m-HfO$_2$, defect pair of nitrogen in an interstitial position and substitutional titanium on the hafnium site, charge -1, on the O site with 3 Hf at 2.04 to 2.14 Å
functional: r2SCAN
remark: such values missed their lab check
initial-state O 1s core-level binding energy shift relative to the pristine crystal for an atom 3.2 Å from the defect center: -0.54 eV
oxygen 1s initial-state core-level shift (CLS) in binding energy with respect to the pristine crystal, for the one atom with the lower value among 2 inequivalent types 3.4 Å from the center of the defect: -0.27 eV
mean O 1s BE shift vs. defect-free bulk in the initial-state approximation (2 atoms 3.4 Å from the defect centre, higher-valued of 2 groups at this distance): -0.18 eV
initial-state O 1s core-level binding energy shift relative to the pristine crystal for an atom 3.7 Å from the defect center: -0.10 eV

HfSiO4 (space group I41/amd), Ti on Hf's site next to interstitial H, charge +1
functional: r2SCAN
remark: such values missed their lab check
initial-state O 1s core-level binding energy shift relative to the pristine crystal for an atom 1.3 Å from the defect center: 2.22 eV
initial-state O 1s core-level binding energy shift relative to the pristine crystal for an atom 1.8 Å from the defect center: 0.49 eV
initial-state O 1s core-level binding energy shift relative to the pristine crystal for an atom 1.9 Å from the defect center: 0.34 eV
initial-state O 1s core-level binding energy shift relative to the pristine crystal for an atom 2.2 Å from the defect center: 0.26 eV
initial-state O 1s core-level binding energy shift relative to the pristine crystal for an atom 2.5 Å from the defect center: 0.44 eV
initial-state O 1s core-level binding energy shift relative to the pristine crystal for an atom 2.8 Å from the defect center: 0.58 eV

monoclinic ZrO$_2$ (space group P2$_1$/c), defect pair of the oxygen vacancy and substitutional scandium on the zirconium site, charge +1, on the O site with 3 Zr at 2.05 to 2.16 Å
functional: r2SCAN
remark: such values missed their lab check
oxygen 1s initial-state core-level shift (CLS) in binding energy with respect to the pristine crystal, for the one atom with the lower value among 2 inequivalent types 3.1 Å from the center of the defect: 0.04 eV
initial-state O 1s core-level binding energy shift relative to the pristine crystal for an atom 3.1 Å from the defect center (higher value of 2 inequivalent site types at that distance): 0.19 eV
initial-state O 1s core-level binding energy shift relative to the pristine crystal for an atom 3.2 Å from the defect center: 0.34 eV
oxygen 1s initial-state core-level shift (CLS) in binding energy with respect to the pristine crystal, for the one atom with the lower value among 2 inequivalent types 3.3 Å from the center of the defect: 0.18 eV
initial-state O 1s core-level binding energy shift relative to the pristine crystal for an atom 3.3 Å from the defect center (higher value of 2 inequivalent site types at that distance): 0.64 eV
initial-state O 1s core-level binding energy shift relative to the pristine crystal for an atom 4.2 Å from the defect center: 0.15 eV

HfZrO$_4$ (space group Pc), defect pair of substitutional tungsten on the hafnium site and substitutional magnesium on the hafnium site, polar orthorhombic phase, Hf and Zr in alternate (001) planes, charge 0
functional: r2SCAN
remark: such values missed their lab check
initial-state O 1s core-level binding energy shift relative to the pristine crystal for an atom 3.9 Å from the defect center (higher value of 2 inequivalent site types at that distance): 0.22 eV
initial-state O 1s core-level binding energy shift relative to the pristine crystal for an atom 4.1 Å from the defect center: -0.39 eV

ZrSiO4 (space group I41/amd), P on Si's site next to a vacancy of Si, charge -3
functional: r2SCAN
remark: such values missed their lab check
initial-state O 1s core-level binding energy shift relative to the pristine crystal for an atom 1.8 Å from the defect center: 0.08 eV
initial-state O 1s core-level binding energy shift relative to the pristine crystal for an atom 1.9 Å from the defect center: -2.31 eV
initial-state O 1s core-level binding-energy shift relative to the perfect crystal, averaged over 2 atoms 2.1 Å from the defect center: 0.09 eV
initial-state O 1s core-level binding-energy shift relative to the perfect crystal, averaged over 2 atoms 2.2 Å from the defect center: -2.34 eV
initial-state O 1s core-level binding energy shift relative to the pristine crystal for an atom 3.3 Å from the defect center: 0.21 eV
initial-state O 1s core-level binding energy shift relative to the pristine crystal for an atom 3.5 Å from the defect center: -2.33 eV

α-Al$_2$O$_3$, defect pair of substitutional calcium on the aluminum site and substitutional carbon on the aluminum site, charge -2
functional: r2SCAN
remark: such values missed their lab check
initial-state O 1s core-level binding energy shift relative to the pristine crystal for an atom 0.9 Å from the defect center: 0.85 eV
initial-state O 1s core-level binding energy shift relative to the pristine crystal for an atom 2.1 Å from the defect center: -1.60 eV
initial-state O 1s core-level binding energy shift relative to the pristine crystal for an atom 2.3 Å from the defect center: 1.15 eV
oxygen 1s initial-state core-level shift (CLS) in binding energy with respect to the pristine crystal, for the one atom with the lower value among 2 inequivalent types 2.5 Å from the center of the defect: -1.78 eV
initial-state O 1s core-level binding energy shift relative to the pristine crystal for an atom 2.5 Å from the defect center (higher value of 2 inequivalent site types at that distance): -1.47 eV
initial-state O 1s core-level binding energy shift relative to the pristine crystal for an atom 2.8 Å from the defect center: -1.67 eV